{"compound": "adsorbed CH3F on unpassivated Si(100) with a p(2×2) buckled-dimer reconstruction", "system": "molecular adsorption, coverage 0.85 nm⁻²", "method": "r2SCAN+rVV10", "remark": "this method missed its lab check", "adsorption energy (negative if bound) [eV]": -0.50}
{"compound": "Hf(NMe2)4 adsorbed on fluorinated monoclinic HfO2(-111), with 18.3 F per nm²", "system": "molecular adsorption, coverage 0.76 nm⁻²", "method": "RPBE-D3//r2SCAN+rVV10", "remark": "not checked against measurements; the surface is metastable, as it has a lower form; a bond of the surface opens", "adsorption energy (negative if bound) [eV]": -2.00}
{"compound": "SiMe3(NMe2) adsorbed on α-quartz SiO2(0001) with 9.7 geminal silanols per nm²", "system": "molecular adsorption, coverage 0.70 nm⁻²", "method": "RPA+rSE@PBEsol//r2SCAN+rVV10", "remark": "not checked against measurements", "adsorption energy (negative if bound) [eV]": -0.71}
{"compound": "B(OiPr)3 adsorbed on hydroxylated α-Al2O3(0001), with 15.3 bridging OH per nm²", "system": "molecular adsorption, coverage 0.73 nm⁻²", "method": "HSE06-D3//r2SCAN+rVV10", "remark": "not checked against measurements", "adsorption energy (negative if bound) [eV]": -1.01}
{"compound": "Co(CO)3(NO) adsorbed on Ru(0001), with a full layer of H in fcc hollows", "system": "coverage 0.99 per nm², intact", "method": "rev-vdW-DF2", "remark": "not checked against measurements; at best metastable, as a reacted form is lower in r2SCAN+rVV10", "adsorption energy (negative if bound) [eV]": -0.37}
{"compound": "MoBr4 adsorbed on Mo(110) with an Zn precoverage of 14.3 nm⁻²", "system": "supercell area of 1.12 nm²", "method": "r2SCAN+rVV10//rev-vdW-DF2", "remark": "the same calculation in rev-vdW-DF2 missed its lab check on clean surfaces", "adsorption energy (negative if bound) [eV]": -3.15}